Computed values

* GeIn3SbSe7 (P3m1), neutral Ge-on-In antisite (site 2 of 3), 36-atom cell: LDA (remark: doubtful) net spin magnetic moment per cell 0.000 μB, maximum atom-resolved spin moment 0.000 μB
* Y₂Pt₂BiSb (R3m), lead on the antimony site, 1 in 4: mBJ calculated energy gap between occupied and unoccupied states 0.000 eV
* ordered Sc₀.₆In₀.₄N (Immm): PBEsol ΔE_f -1.16 eV per atom
* Ti2Co3Al3 (R3m), (11-20) surface, 4.1 Å film: PBEsol electronic DOS in a window of about ±0.2 eV centered on the Fermi energy 1.081 states/eV per atom, spin polarization near the Fermi level -31.96 %, maximum atom-resolved spin moment 1.827 μB
* W₃GeSi₅(010) surface (Imm2), 19.5 Å film: PBE electronic DOS in a window of about ±0.2 eV centered on the Fermi energy 0.364 states/eV per atom
* Al2CS (P3m1): PBE (remark: without LO-TO splitting) highest-frequency Γ mode without LO–TO splitting 717 cm^-1
* Nb₂WCN₂ (Amm2): r2SCAN+SOC electronic DOS in a window of about ±0.4 eV centered on the Fermi energy 0.148 states/eV per atom
* Si7Ge (Cm), In substituting for Ge, 1 in 4: PBEsol (remark: doubtful: it includes the strain energy of another functional's geometry) substitution energy 1.21 eV
* w-BN(112̄0) surface, 7.6 Å film: HSE06@PBE IP 7.53 eV
* Cu₂Sb (P4/nmm), germanium on the antimony site, 1 in 8: AM05 (remark: doubtful: it includes the strain energy of another functional's geometry) substitution energy 0.22 eV
* ordered W₀.₅Mo₀.₅Se₂ (P6̄m2), indium on the tungsten site, 1 in 4: rev-vdW-DF2 substitution energy 4.24 eV
* diamond-cubic Ge (Fd-3m), (111) surface, 6.6 Å film, hydrogen-capped: LDA IP 4.19 eV
* HfSiTe (P4/nmm): r2SCAN+D3(BJ) electronic DOS in a window of about ±0.4 eV centered on the Fermi energy 0.206 states/eV per atom
* NbMo₂(010) surface (Fmmm), 4.5 Å film: PBEsol surface formation energy 2.82 J m-2
* Li₂Se (Immm), zinc on the lithium site, under +0.5% of biaxial strain in the (110) plane, 6.25% Zn: PBE cell parameter a 4.299 Å, cell parameter along the b axis 4.267 Å, lattice constant c 6.035 Å, mean dopant–neighbour distance over the 4 closest atoms 2.653 Å, change in cell volume per atom 0.987 %
* MgO(100) surface (P4₂/mnm), 5.6 Å film: PBE surface formation energy 0.76 J m-2 [expt.: MgO (periclase, Fm-3m): surface energy = 1.2 J/m² (single crystal, (100) face, 298 K, cleavage)]